Computed values

## model SiOCH: methylated a-SiO2, 2.8 Si-CH3 nm⁻², 1.4 OH nm⁻², reaction O-[C3H9Si]* + Cu(dmap)2 → O-Cu(dmap)* + [C3H9Si]dmap (Cu(dmap)2 = bis(1-dimethylamino-2-propoxo)copper) at a full inhibitor layer of (dimethylamino)trimethylsilane (bound by SiMe3(NMe2) + H* → SiC3H9* + C2H7N; 0.7 per nm²), slab cell with a surface area of 1.45 nm²
ωB97M-V//r²SCAN+rVV10 results
remark: not checked against measurements; one patch of a glass that a learned potential made; the slab may have a lower form
transition-state energy (relative to the separated reactants): 0.41 eV
activation barrier (from the adsorbed state): 1.41 eV
reaction energy (from the separated reactants to the adsorbed products): -0.36 eV
reaction energy (from the separated reactants to the separated products): 0.49 eV